Calculated properties

formula, system, functional, remark, result
decomposition of adsorbed Zn(C₂H₅)(hfac) to adsorbed Zn(C₂H₅) and adsorbed hfac on Rh(111), hfac: hexafluoroacetylacetonate, rev-vdW-DF2, this method missed its lab check, "ETS − EIS, with the adsorbed reactant as initial state 0.18 eV; transition-state level on the energy profile, with the gas-phase reactant as zero -2.39 eV"
the reaction CH3CH(CH3)NC(CH3)N* → CH3CH(CH3)NCCH3* + N* on Al-terminated θ-CuAl2(001), -, optB88-vdW//rev-vdW-DF2, the same calculation in rev-vdW-DF2 missed its lab check, "ETS − EIS, with the adsorbed reactant as initial state 0.84 eV"
reaction Ta(N(CH3)2)2(NH2)* → Ta(N(CH3)2)(NH2)* + N(CH3)2* on N-terminated ε-TaN(10-11), -, optB88-vdW//rev-vdW-DF2, the same calculation in rev-vdW-DF2 missed its lab check, "ETS − EIS, with the adsorbed reactant as initial state 0.67 eV"
reaction Al(N(CH3)3)* → Al* + N(CH3)3* on Al-terminated γ-TiAl(110), -, rev-vdW-DF2, this method missed its lab check, "ETS − EIS, with the adsorbed reactant as initial state 0.86 eV"
dissociation of adsorbed WBr₅ into adsorbed WBr₄ and Br on W(110), -, optB88-vdW//rev-vdW-DF2, the same calculation in rev-vdW-DF2 missed its lab check; it probably has a faster way to split; further bonds break past the saddle, "ETS − EIS, with the adsorbed reactant as initial state 0.03 eV; transition-state level on the energy profile, with the gas-phase reactant as zero -5.90 eV"
CHC(CH)OH* fragmentation step giving CHCOH* + CH* on an Ni(111) slab, -, rev-vdW-DF2, "this method missed its lab check; the barrier may be too low, as DFT didn't follow the whole path", "ETS − EIS, with the adsorbed reactant as initial state 0.75 eV"
SiIOCH₃(ads) → CH₃O(ads) + SiI(ads) on TaSi₂(101̄2) with Si termination, -, optB88-vdW//rev-vdW-DF2, the same calculation in rev-vdW-DF2 missed its lab check; a pose with a barely broken bond is lower, "ETS − EIS, with the adsorbed reactant as initial state 0.02 eV"
dissociation of adsorbed CH₃C(O)CC(CH)O into adsorbed CH₂C(O)CC(CH)O and H on Mo(110), -, optB88-vdW//rev-vdW-DF2, the same calculation in rev-vdW-DF2 missed its lab check, "ETS − EIS, with the adsorbed reactant as initial state 0.96 eV"
the reaction Ru(CH2CHCHCH2)(PhEt)* → Ru(CH2CHCHCH2)* + PhEt* on Ru(0001) precovered with 10.1 H per nm², "1.59 nm² cell, PhEt: ethylbenzene", rev-vdW-DF2, "this method missed its lab check on clean surfaces' barriers; the barrier may be far too high, as the path may not begin at the reactant's lowest pose; the search may have missed a lower arrangement of the layer", "ETS − EIS, with the adsorbed reactant as initial state 0.46 eV; transition-state level on the energy profile, with the gas-phase reactant as zero -2.38 eV"
surface decomposition of CH₃CH₂C* to CH₃CHC* + H* on the Al termination of Al₃Ta(110), -, rev-vdW-DF2, this method missed its lab check, "ETS − EIS, with the adsorbed reactant as initial state 1.08 eV"
SiH* dissociation to H* and Si* on the Ir(111) surface, -, optB88-vdW//rev-vdW-DF2, the same calculation in rev-vdW-DF2 missed its lab check; the saddle is mainly another motion than the bond's breaking, "ETS − EIS, with the adsorbed reactant as initial state 0.71 eV"
elementary step CH₃CH₂C* + * → CH₃CHC* + H* on tetragonal MoSi₂(112) with Si termination, -, RPBE//rev-vdW-DF2, -, "ETS − EIS, with the adsorbed reactant as initial state 1.23 eV"
dissociation of adsorbed MoNBr into adsorbed MoN and Br on Mo/N-terminated β-Mo₂N(001), -, rev-vdW-DF2, this method missed its lab check; the saddle has no imaginary mode on a rigid slab, "ETS − EIS, with the adsorbed reactant as initial state 0.65 eV"
the reaction W((CH3)3CN)(N(CH3)2)* → W((CH3)3CN)* + N(CH3)2* on Si-terminated tetragonal WSi2(112), -, r2SCAN+rVV10//rev-vdW-DF2, the same calculation in rev-vdW-DF2 missed its lab check, "ETS − EIS, with the adsorbed reactant as initial state 0.63 eV"
dissociation of adsorbed cyclo[CH(SiI₂)CHCHCHCH] into adsorbed Cp and adsorbed SiI₂ on Si-terminated C54-TiSi₂(111), -, optB88-vdW//rev-vdW-DF2, the same calculation in rev-vdW-DF2 missed its lab check, "ETS − EIS, with the adsorbed reactant as initial state 0.39 eV"
reaction SiH2OC(CH3)(CHC(CH3)(O))* → acac* + SiH2* on Sc/Si-terminated ScSi(010) (axes c < a < b), acac: acetylacetonate, r2SCAN+rVV10//rev-vdW-DF2, the same calculation in rev-vdW-DF2 missed its lab check; the program warned about an electronic state, "ETS − EIS, with the adsorbed reactant as initial state 0.39 eV"
dissociation of adsorbed BHCl₂ into adsorbed BHCl and Cl on Co(0001), -, optB88-vdW//rev-vdW-DF2, the same calculation in rev-vdW-DF2 missed its lab check, "ETS − EIS, with the adsorbed reactant as initial state 0.12 eV; transition-state level on the energy profile, with the gas-phase reactant as zero -1.43 eV"
decomposition of CH₃O* into CH₃* and O* over Ni/Si-terminated NiSi(010) (lattice constants ordered b < a < c), -, r2SCAN+rVV10//rev-vdW-DF2, the same calculation in rev-vdW-DF2 missed its lab check, "ETS − EIS, with the adsorbed reactant as initial state 1.38 eV"
the reaction HF* → F* + H* on Al-terminated Al3Ti(110), -, RPBE//rev-vdW-DF2, -, "ETS − EIS, with the adsorbed reactant as initial state 0.29 eV; transition-state level on the energy profile, with the gas-phase reactant as zero 0.16 eV"
TiHF(a) → TiH(a) + F(a) on TiN(100)-N/Ti, -, r2SCAN+rVV10//rev-vdW-DF2, the same calculation in rev-vdW-DF2 missed its lab check, "ETS − EIS, with the adsorbed reactant as initial state 1.63 eV"
the reaction Hf(N(CH3)2)4* → Hf(CH3NCH2)(N(CH3)2)3* + H* on Hf/N-terminated HfN(100), -, r2SCAN+rVV10//rev-vdW-DF2, "the same calculation in rev-vdW-DF2 missed its lab check; the program warned about an electronic state; the barrier may be too low, as DFT didn't follow the whole path", "ETS − EIS, with the adsorbed reactant as initial state 0.29 eV; transition-state level on the energy profile, with the gas-phase reactant as zero -3.52 eV"
the reaction CH3CH* → CH3C* + H* on Si-terminated PtSi(011) (axes b < a < c), -, rev-vdW-DF2, this method missed its lab check, "ETS − EIS, with the adsorbed reactant as initial state 1.57 eV"
reaction Ir(acac)* → Ir* + acac* on Al/Ir-terminated IrAl(110), acac: acetylacetonate, RPBE//rev-vdW-DF2, the saddle is mainly another motion than the bond's breaking, "ETS − EIS, with the adsorbed reactant as initial state 1.00 eV"
surface decomposition of SiClOCH₃* to SiOCH₃* + Cl* on the Si termination of NbSi₂(101̄2), -, r2SCAN+rVV10//rev-vdW-DF2, the same calculation in rev-vdW-DF2 missed its lab check, "ETS − EIS, with the adsorbed reactant as initial state 0.52 eV"